First-principles data

Calculations on amorphous Al50Hf33Y17 oxide with r2SCAN+rVV10 (remark: a learned potential made the glass; this method failed its lab check; its conductivities tend to be low) yield a kAF (T = 300 K) of 0.893 W m⁻¹ K⁻¹ and a thermal diffusivity coefficient at 300 K of 0.362 mm²/s.
With r2SCAN+rVV10, we obtain for non-crystalline Si71C23O6 (ρ = 2.424 g/cm³) (remark: a learned potential made the glass; this method failed its lab check; its conductivities tend to be low) a kAF (T = 300 K) of 0.759 W m⁻¹ K⁻¹ and a thermal diffusivity coefficient at 300 K of 0.421 mm²/s.
With r2SCAN+rVV10, we obtain for non-crystalline C0.93H0.07 (ρ = 2.508 g/cm³) (remark: a learned potential made the glass; this method failed its lab check; its conductivities tend to be low) a kAF (T = 300 K) of 1.84 W m⁻¹ K⁻¹ and a thermal diffusivity coefficient at 300 K of 0.970 mm²/s.
Calculations on non-crystalline SiO2-B2O3-Al2O3 (molar ratio 67.5:20.5:11.9) with r2SCAN+rVV10 (remark: a learned potential made the glass; this method failed its lab check; its conductivities tend to be low) yield a kAF (T = 300 K) of 0.764 W m⁻¹ K⁻¹ and a thermal diffusivity coefficient at 300 K of 0.454 mm²/s.
Calculations on non-crystalline HfO2-Al2O3-SiO2-ZrO2 (molar ratio 69.7:12.4:9:9) with r2SCAN+rVV10 (remark: a learned potential made the glass; this method failed its lab check; its conductivities tend to be low) yield a kAF (T = 300 K) of 0.798 W m⁻¹ K⁻¹ and a thermal diffusivity coefficient at 300 K of 0.322 mm²/s.
Calculations on non-crystalline Te37Se28Ge20Sb15 with r2SCAN+rVV10 (remark: a learned potential made the glass; this method failed its lab check; its conductivities tend to be low) yield a kAF (T = 300 K) of 0.137 W m⁻¹ K⁻¹ and a thermal diffusivity coefficient at 300 K of 0.112 mm²/s.
Calculations on non-crystalline Al2O3-Y2O3-SiO2-HfO2 (molar ratio 34.4:18.3:29:18.3) with r2SCAN+rVV10 (remark: a learned potential made the glass; this method failed its lab check; its conductivities tend to be low) yield a kAF (T = 300 K) of 0.884 W m⁻¹ K⁻¹ and a thermal diffusivity coefficient at 300 K of 0.385 mm²/s.
Calculations on non-crystalline Al2O3-CaO (molar ratio 34.2:65.8) with r2SCAN+rVV10 (remark: a learned potential made the glass; this method failed its lab check; its conductivities tend to be low) yield a kAF (T = 300 K) of 1.05 W m⁻¹ K⁻¹ and a thermal diffusivity coefficient at 300 K of 0.472 mm²/s.